Task: estimate the r²SCAN result for MgVSe2 in R-3m, rhombohedral.
Answer: shear modulus μ 48 GPa and modulus of elasticity 118 GPa

Q: What does r²SCAN give for MnGaB in Cmcm, orthorhombic?
A: The shear modulus μ is 78 GPa and the modulus of elasticity is 192 GPa.

Q: What does r²SCAN give for Pt3Hg2Se2 in R-3m, rhombohedral?
A: The shear modulus μ is 22 GPa and the modulus of elasticity is 61 GPa.

Task: estimate the r²SCAN result for Mn2Ni3Ga in C2/m, monoclinic.
Answer: shear modulus μ 71 GPa and modulus of elasticity 186 GPa

Q: What does r²SCAN give for aluminum phosphate (AlPO4) in I41, tetragonal?
A: The shear modulus μ is 15 GPa and the modulus of elasticity is 38 GPa.
Measurements on AlPO4 (berlinite, P3121) find a shear modulus of 33 GPa (single crystal, 298 K, isotropic average).

Q: What does GGA-PBEsol give for MnFe2B in Pnma, orthorhombic?
A: The shear modulus μ is 135 GPa and the modulus of elasticity is 349 GPa.

Q: What does r²SCAN give for Ti4MnN2 in Cmcm?
A: The shear modulus μ is 131 GPa and the modulus of elasticity is 314 GPa.

Q: What does r²SCAN give for BaSrI4 in P21/m?
A: The shear modulus μ is 8 GPa and the modulus of elasticity is 20 GPa.

Task: estimate the r²SCAN result for CrNb2N3 in P-62m, hexagonal.
Answer: shear modulus μ 153 GPa and modulus of elasticity 388 GPa

Task: estimate the r²SCAN result for Ta4Mo8Ga3AlB16 in Pmmm, orthorhombic.
Answer: shear modulus μ 132 GPa and modulus of elasticity 341 GPa

Task: estimate the r2SCAN+U result for V4Mo2O13 in P1, triclinic.
Answer: shear modulus μ 49 GPa and modulus of elasticity 119 GPa

Q: What does r2SCAN+rVV10 give for zinc-blende gallium bismuthide?
A: The shear modulus μ is 24 GPa and the modulus of elasticity is 62 GPa.

Q: What does r²SCAN give for Ta2B2C in P-6m2, hexagonal?
A: The shear modulus μ is 249.2 GPa and the modulus of elasticity is 595 GPa.

Task: estimate the r²SCAN result for Ti4V3N8 in R-3m.
Answer: shear modulus μ 188 GPa and modulus of elasticity 451 GPa

Q: What does r²SCAN give for CoPd5Si2 in P-4, tetragonal?
A: The shear modulus μ is 31 GPa and the modulus of elasticity is 87 GPa.

Task: estimate the r²SCAN result for Pd7Se2 in P21/c, monoclinic.
Answer: shear modulus μ 33 GPa and modulus of elasticity 92 GPa

Task: estimate the GGA-PBEsol result for MnP in Pnma.
Answer: shear modulus μ 143 GPa and modulus of elasticity 350 GPa

Task: estimate the r²SCAN result for V7W2Ge in Cmmm, orthorhombic.
Answer: shear modulus μ 60.8 GPa and modulus of elasticity 167 GPa

Task: estimate the r2SCAN+U result for CaCu3Os4O12 in Im-3, cubic.
Answer: shear modulus μ 83 GPa and modulus of elasticity 223 GPa

Task: estimate the r²SCAN result for calcium cyanamide (CaCN2) in R-3m, rhombohedral.
Answer: shear modulus μ 19 GPa and modulus of elasticity 53 GPa

Task: estimate the r²SCAN result for trigonal V6C5.
Answer: shear modulus μ 186 GPa and modulus of elasticity 447 GPa

Task: estimate the r2SCAN+U result for La2Cu2O5 in P42/m, tetragonal.
Answer: shear modulus μ 53 GPa and modulus of elasticity 141 GPa

Task: estimate the r²SCAN result for Nb2B in I4/mcm, tetragonal.
Answer: shear modulus μ 156 GPa and modulus of elasticity 381 GPa

Q: What does r²SCAN give for Ti5Mn4Al in P4/m, tetragonal?
A: The shear modulus μ is 52 GPa and the modulus of elasticity is 125 GPa.

Task: estimate the r²SCAN result for BeB9O13(OH)3 in P1, triclinic.
Answer: shear modulus μ 141 GPa and modulus of elasticity 323 GPa

Q: What does r²SCAN give for WReSi in Pnma, orthorhombic?
A: The shear modulus μ is 95 GPa and the modulus of elasticity is 257 GPa.

Task: estimate the r2SCAN+U result for Sr2Cu2Tc2O7 in P1.
Answer: shear modulus μ 65 GPa and modulus of elasticity 173 GPa

Task: estimate the r²SCAN result for SmCoSi2 in Cmcm, orthorhombic.
Answer: shear modulus μ 68 GPa and modulus of elasticity 173 GPa

Task: estimate the r2SCAN+U result for CaFeO2 in C2/m.
Answer: shear modulus μ 63 GPa and modulus of elasticity 162 GPa

Task: estimate the r2SCAN+U+rVV10 result for CuSiO3 in Pnma.
Answer: shear modulus μ 69 GPa and modulus of elasticity 183 GPa

Task: estimate the r²SCAN result for In6IrO12 in R-3.
Answer: shear modulus μ 63 GPa and modulus of elasticity 169 GPa

Q: What does r²SCAN give for spinel magnesium thioaluminate?
A: The shear modulus μ is 40 GPa and the modulus of elasticity is 103 GPa.